According to r2SCAN+rVV10, C₁₄H₂₆CdN₂O₁₂ (P1̄, No. 2) has a G of 7.6 GPa, a Young's modulus of 20.1 GPa, a lateral contraction ratio ν of 0.32, a theoretical density of 1.79 g/cm^3, a bulk modulus of elasticity of 14.4 GPa and a universal elastic anisotropy (AU) of 11.

At the r2SCAN+U level, perovskite FeNaF₃ shows a G of 25.2 GPa, a Young's modulus of 67.6 GPa, a lateral contraction ratio ν of 0.34, a theoretical density of 3.72 g/cm^3, a bulk modulus of elasticity of 70.1 GPa and a universal elastic anisotropy (AU) of 0.45.

At the r2SCAN meta-GGA level, Rh₄NiLa₇ (Cm, No. 8) shows a G of 14.6 GPa, a Young's modulus of 40.3 GPa, a lateral contraction ratio ν of 0.38, a theoretical density of 7.25 g/cm^3, a bulk modulus of elasticity of 55.7 GPa and a universal elastic anisotropy (AU) of 1.5.

At the r2SCAN+U level, ZnMn2CrO6 (P1) shows a G of 73.1 GPa, a Young's modulus of 195 GPa, a lateral contraction ratio ν of 0.34, a theoretical density of 5.42 g/cm^3, a bulk modulus of elasticity of 195 GPa and a universal elastic anisotropy (AU) of 0.89.

At the r2SCAN meta-GGA level, Ni₉Ti₂As (P4/mmm, No. 123) shows a G of 97.6 GPa, a Young's modulus of 253 GPa, a lateral contraction ratio ν of 0.30, a theoretical density of 8.54 g/cm^3, a bulk modulus of elasticity of 210 GPa and a universal elastic anisotropy (AU) of 0.29.

At the r2SCAN+rVV10 level, CuC2O2N2H10Cl2 (P-1) shows a G of 12.5 GPa, a Young's modulus of 31.5 GPa, a lateral contraction ratio ν of 0.26, a theoretical density of 2.18 g/cm^3, a bulk modulus of elasticity of 21.6 GPa and a universal elastic anisotropy (AU) of 2.0.

At the r2SCAN meta-GGA level, PtPd₂MgB (P4/mmm, No. 123) shows a G of 27.5 GPa, a Young's modulus of 78.1 GPa, a lateral contraction ratio ν of 0.42, a theoretical density of 10.2 g/cm^3, a bulk modulus of elasticity of 164 GPa and a universal elastic anisotropy (AU) of 14.

At the r2SCAN meta-GGA level, CrGe₂ (Pnma, No. 62) shows a G of 77.5 GPa, a Young's modulus of 175 GPa, a lateral contraction ratio ν of 0.13, a theoretical density of 7.04 g/cm^3, a bulk modulus of elasticity of 78.2 GPa and a universal elastic anisotropy (AU) of 0.10.